transition-state theory on optB88-vdW//r²SCAN+rVV10 gives HfCl4 adsorbed on a full inhibitor layer of pyridine (bound by pyridine → C5H4N* + ½ H2; 4.2 per nm²), less one molecule per cell, on bare (111) face of platinum (supercell area of 1.67 nm²) (remark: not checked against measurements; it binds more strongly between the inhibitors; rates may be too high at low temperature; with estimated vibrations) an Arrhenius activation energy for molecular desorption (250 °C) of 0.85 eV, a log10 k$_{des}$ (k$_{des}$ in s⁻¹) for desorption of the intact molecule at 150 °C of 7.0, a log10 k$_{des}$ (k$_{des}$ in s⁻¹) for desorption of the intact molecule at 250 °C of 8.9 and a log10 k$_{des}$ (k$_{des}$ in s⁻¹) for desorption of the intact molecule at 350 °C of 10.3. transition-state theory on optB88-vdW//r²SCAN+rVV10 predicts that tetrakis(dimethylamido)hafnium adsorbed on bare Ta(110) (1.23 nm² cell, gas at 10 Pa) (remark: not checked against measurements) has a log10 of the fractional coverage of physisorbed or chemisorbed intact molecules in equilibrium with the gas at 250 °C, not counting reactions of 0.0. transition-state theory on optB88-vdW//r²SCAN+rVV10 gives the reaction Mo(CO)6 → Mo(CO)5* + CO* at a full inhibitor layer of pivalic acid (bound by tBuCOOH → C5H9O2* + ½ H2; 3.9 per nm²) on clean (100) surface of TiN (in-plane cell area 1.78 nm², pressure of the gas 10 Pa) (remark: not checked against measurements; from a constrained structure, not a true saddle; its electronic state is in doubt; the final products' energy is unknown; the reference layer relaxed to a lower form; with estimated vibrations) a log10(r$_{net}$ / s⁻¹) per site at 150 °C, competing reactions neglected of -67.2, a log10(r$_{net}$ / s⁻¹) per site at 250 °C, competing reactions neglected of -54.7 and a log10(r$_{net}$ / s⁻¹) per site at 350 °C, competing reactions neglected of -46.2. r²SCAN+rVV10 gives GeCl4 adsorbed on Si(110), with one H on each top Si atom (1.25 nm² cell) (remark: not checked against measurements) a molecular adsorption energy (negative if bound) of -0.31 eV. HSE06-D3(BJ)//r²SCAN+rVV10 predicts that the reaction Hf(NMe2)4 → HfC8H24N4(H)* (in which the surface's O-H bond parts, with what it took from the surface in brackets; Hf(NMe2)4 = tetrakis(dimethylamido)hafnium) at a full inhibitor layer of butyltrihydroxysilane (bound by Si(nBu)(OH)3 + OH* → SiC4H11O3* + H2O; 4.2 per nm²), less one molecule per cell, on OH-terminated amorphous HfO$_2$ (6.7 OH nm⁻²) (supercell area of 1.19 nm²) (remark: not checked against measurements; from a constrained structure, not a true saddle; one patch of a glass that a learned potential made; the reference layer relaxed to a lower form) has an apparent activation energy relative to the separated reactants of -0.65 eV and a reaction barrier from the adsorbed state of 0.33 eV. optB88-vdW//r²SCAN+rVV10 gives the reaction Ru(PhEt)(Et-chd) → Ru(PhEt)* + Et-chd (Ru(PhEt)(Et-chd) = (1-ethyl-1,4-cyclohexadiene)(ethylbenzene)ruthenium) on OH-terminated amorphous InGaZnO$_4$ (6.9 OH nm⁻²) (supercell area of 1.16 nm²) (remark: r2SCAN+rVV10 missed its lab check on barriers; a lower path may exist; crowded by its periodic images; one patch of a glass that a learned potential made; the saddle may be that of another motion; the slab has a lower form) a reaction barrier from the adsorbed state of 1.54 eV. rev-vdW-DF2//r²SCAN+rVV10 predicts that H2O adsorbed on a full inhibitor layer of 1-hexyne (bound by BuCCH → C6H9* + ½ H2; 5.4 per nm²) on bare (110) face of tungsten (supercell area of 1.48 nm²) (remark: r2SCAN+rVV10 missed its lab check on layers' densities and losses) has a molecular adsorption energy (negative if bound) of -0.33 eV. transition-state theory on optB88-vdW//r²SCAN+rVV10 predicts that (1-ethyl-1,4-cyclohexadiene)(ethylbenzene)ruthenium adsorbed on a full inhibitor layer of aniline (bound by aniline → C6H6N* + ½ H2; 5.4 per nm²) on bare (111) face of copper (supercell area of 1.48 nm²) (remark: not checked against measurements; with estimated vibrations) has a log10 k$_{des}$ (k$_{des}$ in s⁻¹) for desorption of the intact molecule at 150 °C of 9.4, a log10 k$_{des}$ (k$_{des}$ in s⁻¹) for desorption of the intact molecule at 250 °C of 11.3 and a log10 k$_{des}$ (k$_{des}$ in s⁻¹) for desorption of the intact molecule at 350 °C of 12.5. transition-state theory on optB88-vdW//r²SCAN+rVV10 gives the reaction [C4H9S]* + Ru(tmm)(CO)3 → [C4H9S]Ru(tmm)(CO)2* + CO (Ru(tmm)(CO)3 = tricarbonyl(trimethylenemethane)ruthenium) at a full inhibitor layer of butanethiol (bound by BuSH → C4H9S* + H*; 4.4 per nm²) on bare (010) surface plane of NiSi (Pnma indexing, shortest cell edge along b) (in-plane cell area 1.13 nm², pressure of the gas 10 Pa) (remark: not checked against measurements; a higher saddle may lie on the way; from a constrained structure, not a true saddle; the slab has a lower form; with estimated vibrations) an Arrhenius activation energy for reaction from the adsorbed state (250 °C) of 2.77 eV, a log k (base 10, k in s⁻¹) for the surface reaction from the adsorbed state at 250 °C of -15.7, a log10 of the rate constant of the reverse reaction in s⁻¹ at 250 °C of 3.7 and a lg of the reactive collision probability at the surface at 250 °C of -27.0. transition-state theory on r²SCAN+rVV10 gives the reaction AlH3(NMe3) → AlH3* + NMe3 (AlH3(NMe3) = trihydrido(trimethylamine)aluminium) on OH-terminated amorphous SiO$_2$ (4.1 OH nm⁻²) (in-plane cell area 1.45 nm², pressure of the gas 10 Pa) (remark: this method missed its lab check on sticking probabilities; one patch of a glass that a learned potential made; the saddle may be that of another motion; the slab has a lower form) a log10(r$_{net}$ / s⁻¹) per site at 150 °C, competing reactions neglected of 0.8, a log10(r$_{net}$ / s⁻¹) per site at 250 °C, competing reactions neglected of 1.6, a log10(r$_{net}$ / s⁻¹) per site at 350 °C, competing reactions neglected of 1.7 and a log10(r$_{net}$ / s⁻¹) per site at 450 °C, competing reactions neglected of 1.7. HSE06-D3(BJ)//r²SCAN+rVV10 gives the reaction F* + Hf(MeCp)2Me(OMe) → Me* + Hf(MeCp)2F(OMe) (Hf(MeCp)2Me(OMe) = methoxo(methyl)bis(methylcyclopentadienyl)hafnium) on a-Al$_2$O$_3$ with 7.2 F/nm² (supercell area of 2.22 nm²) (remark: not checked against measurements; one patch of a glass that a learned potential made; other bonds change too; the slab has a lower form) a reaction energy between isolated reactants and isolated products of -0.09 eV and an E$_{des}$ of the gaseous product of 1.27 eV. rev-vdW-DF2//r²SCAN+rVV10 predicts that MoO2Cl2 adsorbed on a full inhibitor layer of butylphosphonic acid (bound by BuPO3H2 → PC4H10O3* + H*; 3.8 per nm²), less one molecule per cell, on bare C54-TiSi2(001) (1.57 nm² cell) (remark: not checked against measurements; includes a rearrangement of the surface; the slab has a lower form) has a molecular adsorption energy (negative if bound) of -1.33 eV. transition-state theory on r²SCAN+rVV10 predicts that bis(ethylcyclopentadienyl)ruthenium adsorbed on bare W$_2$N(001) isostructural with tetragonal β-Mo$_2$N (supercell area of 1.46 nm²) (remark: not checked against measurements; crowded by its periodic images; the adsorbed molecule has a nearly broken bond; the slab has a lower form) has an Arrhenius activation energy for molecular desorption (250 °C) of 4.60 eV, a log₁₀ of the Arrhenius prefactor for desorption of the intact molecule, in s⁻¹, at 250 °C of 19.7, a log10 k$_{des}$ (k$_{des}$ in s⁻¹) for desorption of the intact molecule at 150 °C of -35.0, a log10 k$_{des}$ (k$_{des}$ in s⁻¹) for desorption of the intact molecule at 250 °C of -24.5, a log10 k$_{des}$ (k$_{des}$ in s⁻¹) for desorption of the intact molecule at 350 °C of -17.4 and a log10 k$_{des}$ (k$_{des}$ in s⁻¹) for desorption of the intact molecule at 450 °C of -12.4. transition-state theory on r²SCAN+rVV10 gives the reaction [C6H12BO2]* + Ru(EtCp)2 → EtCp* + [C6H12BO2]Ru(EtCp)* (Ru(EtCp)2 = bis(ethylcyclopentadienyl)ruthenium) at a full inhibitor layer of pinacolborane (bound by HBpin → BC6H12O2* + ½ H2; 2.5 per nm²) on bare (0001) face of ruthenium (in-plane cell area 1.57 nm², pressure of the gas 10 Pa) (remark: not checked against measurements; from a constrained structure, not a true saddle; with estimated vibrations) a log10 of the pre-exponential factor for the reaction from the adsorbed state in s⁻¹ at 250 °C of 12.8 and a log k (base 10, k in s⁻¹) for the surface reaction from the adsorbed state at 250 °C of -43.8. HSE06-D3(BJ)//r²SCAN+rVV10 predicts that the reaction Ge-H* + Hf(NMe2)4 → Ge-Hf(NMe2)3* + HNMe2 (Hf(NMe2)4 = tetrakis(dimethylamido)hafnium) on Ge(100)-(2×1), with one H on each dimer atom (1.28 nm² cell) (remark: not checked against measurements) has a ΔE, separated reactants → adsorbed products of -1.09 eV, a reaction energy between isolated reactants and isolated products of -0.75 eV and an E$_{des}$ of the gaseous product of 0.33 eV. r²SCAN+rVV10 predicts that H2 adsorbed on disordered RuO2 layer on Ru(0001), with 3.8 OH per nm² (a model of ruthenium's native oxide), carrying the product of O-H* + MoF6 → O-MoF5* + HF (supercell area of 1.57 nm²) (remark: one patch of a glass that a learned potential made; the precursor's own reaction is doubtful) has a shortest distance from the molecule's H to the surface's Ru of 2.54 Å and a net charge of the adsorbed molecule by Bader charge analysis of 0.03 e. transition-state theory on optB88-vdW//r²SCAN+rVV10 (no better than guessing on published processes) gives the initial uptake of tetrakis(dimethylamido)hafnium with no inhibitor on clean Ta(110) compared with amorphous HfO$_2$ with an OH density of 6.7 nm⁻² (at 10 Pa precursor) (remark: r2SCAN+rVV10 missed its lab check on sticking probabilities; first steps on ideal surfaces, not a film's selectivity; one patch of a glass that a learned potential made; this approach missed its lab check on selectivity; uptake on Ta(110) may be too high) a log10 of the relative uptake rate on Ta(110) versus HfO$_2$ at 150 °C of 0.0, a log10 of the relative uptake rate on Ta(110) versus HfO$_2$ at 250 °C of 0.0 and a log10 of the relative uptake rate on Ta(110) versus HfO$_2$ at 350 °C of 0.0. transition-state theory on r²SCAN+rVV10 gives the reaction Hf(OiPr)4 → C12H27HfO4* + H* (by C-H scission; Hf(OiPr)4 = tetraisopropoxohafnium) on bare (0001) face of cobalt (in-plane cell area 1.47 nm², pressure of the gas 10 Pa) (remark: this method missed its lab check on sticking probabilities; assumes that the H is carried off; with estimated vibrations) a log10(r$_{net}$ / s⁻¹) per site at 150 °C, competing reactions neglected of 3.4, a log10(r$_{net}$ / s⁻¹) per site at 250 °C, competing reactions neglected of 4.0, a log10(r$_{net}$ / s⁻¹) per site at 350 °C, competing reactions neglected of 4.0 and a log10(r$_{net}$ / s⁻¹) per site at 450 °C, competing reactions neglected of 4.0. transition-state theory on optB88-vdW//r²SCAN+rVV10 gives the reaction MoOCl4 → MoOCl3* + Cl* (opening one of the surface's Si-Ge bonds) on Si0.5Ge0.5(100), with OH on each dimer's Si and H on its Ge, on alternate sides of the row (1.22 nm² cell, gas at 10 Pa) (remark: r2SCAN+rVV10 missed its lab check on sticking probabilities; a lower path may exist; an electron probably moves on adsorption; one random arrangement of the alloy; the saddle covers only part of the step; the saddle may be that of another motion; with estimated vibrations) a log k (base 10, k in s⁻¹) for the surface reaction from the adsorbed state at 250 °C of -1.3. optB88-vdW//r²SCAN+rVV10 gives MoO2Cl2 adsorbed on a full inhibitor layer of aniline (bound by aniline → C6H6N* + ½ H2; 3.0 per nm²) on bare (111) face of rhodium (supercell area of 0.99 nm²) (remark: not checked against measurements; its electronic state is in doubt; r2SCAN+rVV10's magnetism here may be an artefact) a molecular adsorption energy (negative if bound) of -1.07 eV. rev-vdW-DF2//r²SCAN+rVV10 predicts that the reaction [C2H3O2]* + MoO2Cl2 → Cl* + [C2H3O2]MoO2Cl* at a full inhibitor layer of acetic acid (bound by AcOH + OH* → C2H3O2* + H2O; 4.1 per nm²), less one molecule per cell, on amorphous MoO3 with 4.1 OH per nm² (a model of molybdenum's native oxide) (1.46 nm² cell) (remark: not checked against measurements; a structure isn't fully relaxed; from a constrained structure, not a true saddle; one patch of a glass that a learned potential made; the reference layer relaxed to a lower form) has an apparent activation energy relative to the separated reactants of 0.02 eV and a reaction barrier from the adsorbed state of 0.52 eV. r²SCAN+rVV10 gives the reaction HfCp2Cl2 → Hf(C5H5)Cl2* + C5H5* (HfCp2Cl2 = dichlorobis(cyclopentadienyl)hafnium) on bare TaN(100), cubic phase, distorted (supercell area of 1.54 nm²) (remark: not checked against measurements; a structure isn't fully relaxed; the ideal slab's distortion is peculiar to this cell) an E(adsorbed products) − E(separated reactants), with the surface annealed of -2.90 eV. rev-vdW-DF2//r²SCAN+rVV10 gives the reaction Mo(NtBu)2(NMe2)* + H2 → MoH(NtBu)2* + HNMe2 on amorphous WO3 with 4.1 OH per nm² (a model of tungsten's native oxide), carrying the product of O-H* + Mo(NtBu)2(NMe2)2 → O-Mo(NtBu)2(NMe2)* + HNMe2 (supercell area of 1.46 nm²) (remark: not checked against measurements; one patch of a glass that a learned potential made; the precursor's own reaction is doubtful) a reaction barrier from the adsorbed state of 1.36 eV, an apparent activation energy relative to the separated reactants of 1.26 eV, a ΔE, separated reactants → adsorbed products of -0.07 eV, a reaction energy between isolated reactants and isolated products of 0.56 eV and an E$_{des}$ of the gaseous product of 0.63 eV. rev-vdW-DF2//r²SCAN+rVV10 predicts that the reaction [C6H6N]* + Ru(EtCp)2 → EtCp* + [C6H6N]Ru(EtCp) (Ru(EtCp)2 = bis(ethylcyclopentadienyl)ruthenium) at a full inhibitor layer of aniline (bound by aniline + OH* → C6H6N* + H2O; 4.9 per nm²) on OH-terminated wurtzite ZnO(0001) with a bridging hydroxyl density of 5.6 nm⁻² (supercell area of 1.44 nm²) (remark: not checked against measurements; a surface atom is drawn up, over an unknown barrier; from a constrained structure, not a true saddle; the polar slab has an unscreened field) has an apparent activation energy relative to the separated reactants of 4.91 eV and a reaction barrier from the adsorbed state of 5.59 eV.